[optB88-vdW//rev-vdW-DF2] reaction Al(CH3)3* → Al(CH3)2* + CH3* on Al/Ni-terminated NiAl(110) precovered with 2.4 acac per nm², 1.64 nm² cell, acac: acetylacetonate (remark: the same calculation in rev-vdW-DF2 missed its lab check on clean surfaces' barriers; the clean surface's cell may differ in width): energy of the transition state less that on the clean surface, both relative to the gas = 0.34 eV
[r2SCAN+rVV10] Ge-substituted Hf0.5Zr0.5O2 with the tetragonal P42/nmc structure and an Ge cation fraction of 3.12%, relaxed lattice parameters and positions (zero stress), one Zr16Hf15GeO64 SQS, no configurational averaging: volume per cation site = 33.20 Å³
[DFT (r2SCAN)] ordered Hf0.5Zr0.5O2 [Pc], carbon-carbon pair (C_O–C_O), polar orthorhombic phase, Hf and Zr in alternate (001) planes, charge -2, at a 4-fold site of O and a 3-fold site of O, C1 symmetry, local vibrational mode: the 2nd highest of 2, an asymmetric Hf-C-Zr stretch (remark: its lab check passed, but had no case like this; may lie within the host's longitudinal optical band): harmonic wavenumber = 798 cm-1, harmonic wavenumber (¹⁸O in place of ¹⁶O at a nearby O) = 796 cm-1
[RPBE ΔSCF on r2SCAN+rVV10 geometries] bare (001) surface of C54-TiSi2, Hf atom (bonded to 4 I, and to 2 Si and 2 Ti of the surface) of intact adsorbed HfI4, surface coverage 0.64 nm⁻² (remark: not checked against measurements; the thin slab distorts; the surface is metastable, as it has a lower form; less sure for a transition metal in a compound): core-level Hf 4f7/2 binding-energy shift (relative to Hf bonded to 4 I in gaseous HfI4, after adding the adsorbate-free surface's work function) = -4.19 eV
[rev-vdW-DF2] 3L WSe2 (AbA CaC AbA), atomic planes listed from the bottom, A/B/C for anions and a/b/c for cations (remark: not checked against measurements): mean electrostatic potential at layer 2's atoms minus layer 1's (from the bottom) = 60.8 mV, mean electrostatic potential at layer 3's atoms minus layer 2's (from the bottom) = -60.8 mV
[harmonic transition-state theory on optB88-vdW//rev-vdW-DF2] elementary step MoOCl2* + * → MoOCl* + Cl* on Mo(321) (remark: the same calculation in rev-vdW-DF2 missed its lab check on barriers; no saddle, as the path falls straight to the products): log10 of the forward rate constant in s⁻¹ (200 °C) = 13.0, log10 of the forward rate constant in s⁻¹ (300 °C) = 13.1, log10 of the forward rate constant in s⁻¹ (400 °C) = 13.1, log10 of the backward rate constant in s⁻¹ (300 °C, per site at unit coverages) = 6.6
[DFT (r2SCAN)] dangling bond on a Si atom back-bonded to two Si atoms and one Ge atom near the interface of nitrided SiO2 with Si0.75Ge0.25(110) pseudomorphically strained to Si, Si0.75Ge0.25 side of interface 1, d = 0.7 Å (remark: one site in one model; one charge is only metastable; the same calculation in HSE06 failed its lab check on Si and SiC): transition level above valence band of Si0.75Ge0.25 (+1/0) = -0.28 eV
[ωB97M-V//ωB97X-D3(BJ)] the gas-phase dissociative ionization e⁻ + Mo(PMe3) → Mo + PMe3⁺ + 2 e⁻ (remark: not checked against measurements; a ground state's spin is unsure): thermochemical threshold energy at 0 K = 8.18 eV
[ωB97X-D3(BJ)] gaseous InMe(NH2)2⁻, doublet, anion of: diamido(methyl)indium: zero-point energy = 2.259 eV
[PBE0-D3(BJ)] gas-phase reaction GeH3(NMe2) → GeH4 + MeN=CH2 (remark: not checked against measurements): activation enthalpy at 298 K (one step) = 312.3 kJ/mol, activation entropy at 298 K and 1 bar (one step) = -4 J/(mol K)
[DFT (r2SCAN)] amorphous InGaZnO4 of low density (5.53 g/cm³), O atom (neighbours Ga at 1.81 Å (which has 4 O), Zn at 1.97 Å (4 O), In at 2.15 Å (5 O); 2.81 Å from the defect) at an O vacancy (charge +1; the missing O was bonded to 2 In and 1 Ga; nearest metals Ga at 1.3 Å, In at 1.9 Å, In at 2.7 Å, Ga at 3.3 Å and Zn at 3.6 Å) (remark: not checked against measurements; a learned potential made the glass; this form is never the stable one in HSE06): isotropic ¹⁷O hyperfine coupling = -26.2 MHz, principal ¹⁷O hyperfine value (smallest in size) = -16.0 MHz, principal ¹⁷O hyperfine value (middle in size) = -16.1 MHz, principal ¹⁷O hyperfine value (largest in size) = -46.6 MHz
[CCSD(T)//PBE0-D3(BJ)] gas-phase reaction Al(SiH3)Cl2 → AlCl2 + SiH3 (remark: not checked against measurements): bond dissociation enthalpy at 298 K = 294.9 kJ/mol